Calculations on the gas-phase dissociation SbH2Me → SbHMe + H with ωB97M-V//ωB97X-D3(BJ) (remark: not checked against measurements) yield a D_0 of 2.78 eV.

With scalar-relativistic ωB97M-V, we obtain for an isolated neutral Be–Ba atom pair (collision: head-on, energy: CM frame, electronic state: lowest found) (remark: not checked against measurements) a distance of closest approach at 1 eV of 2.476 Å, a distance of closest approach at 3 eV of 1.966 Å, a distance of closest approach at 10 eV of 1.511 Å, a distance of closest approach at 30 eV of 1.191 Å, a distance of closest approach at 100 eV of 0.859 Å and a distance of closest approach at 300 eV of 0.605 Å.

With r2SCAN, we obtain for B hopping between interstitial positions in 4H-SiC (path: the lowest for long-range travel within one plane, charge +3) (remark: a rival form or path lies close; not checked against measurements) an E$_m$(ΔV/V$_0$ = -1.5%, hydrostatic strain) of 1.462 eV, an E$_m$(ΔV/V$_0$ = +1.5%, hydrostatic strain) of 1.298 eV, a hopping barrier for (001) biaxial strain of -2% of 1.500 eV, a hopping barrier for (001) biaxial strain of +2% of 1.249 eV, an E$_m$ under [100] uniaxial stress at -1% strain (most favourable orientation) of 1.347 eV and an E$_m$ under [100] uniaxial stress at +1% strain (most favourable orientation) of 1.322 eV.

With CCSD(T)//PBE0-D3(BJ), we obtain for the gas-phase reaction In(dmap) + H2O → In(OH) + Hdmap (dmap: 1-dimethylamino-2-propoxo) (remark: not checked against measurements) a reaction enthalpy at 298 K of 39.8 kJ/mol.

With PW6B95-D3(BJ)//ωB97X-D3(BJ) (ωB97X-V for some structures), we obtain for the gas-phase protolysis Ni(acac)2 + N2H4 → Ni(NH2NH)(acac) + Hacac (Hacac: acetylacetone (enol), acac: acetylacetonate) (remark: the same calculation in ωB97M-V missed its lab check on transition metals' reaction enthalpies; a ground state's spin is unsure) an enthalpy of reaction at 298 K of 70.2 kJ/mol.

Calculations on a Ga atom (bonded to 4 O and 1 H; to 4 O without the defect; 2.12 Å from the defect) at interstitial H (charge -1; as H on metal; nearest metals Ga at 1.6 Å, Ga at 2.1 Å, Zn at 2.9 Å, Ga at 3.2 Å and Ga at 3.2 Å) in amorphous phase of In-Ga-Zn-O with 2:1:2 cation stoichiometry with HSE06 on r2SCAN geometries (remark: such values missed their lab check; a learned potential made the glass; usually not the lowest form at this charge) yield a ⁷¹Ga C_Q of -16.3 MHz.

With HSE06 (partly with r2SCAN force constants) + T-matrix and Boltzmann transport, we obtain for a Sn substitutional on Al in zincblende AlP (q = +1, without phonon-carrier scattering) (remark: the same calculation in r2SCAN missed its lab check on dopants that give free carriers; the defect's scattering is probably a little low) a critical defect concentration for a 10% drop in κ$_L$ at room temperature of 3.2e+18 cm⁻³ and a critical defect concentration for a 50% drop in κ$_L$ at room temperature of 7.1e+19 cm⁻³.

Calculations on the surface reaction CH$_3$C_ads → CH$_3$_ads + C$_{ads}$ at the N/Ti-terminated (100) surface of TiN with harmonic transition-state theory on optB88-vdW//rev-vdW-DF2 (remark: the same calculation in rev-vdW-DF2 missed its lab check on barriers) yield a log10 k$_{fwd}$ (s⁻¹) at 200 °C of -2.8, a log10 k$_{fwd}$ (s⁻¹) at 300 °C of 0.0, a log10 k$_{fwd}$ (s⁻¹) at 400 °C of 2.0 and a log10 of the site-normalized backward rate constant in s⁻¹ at unit coverages, 300 °C of 4.7.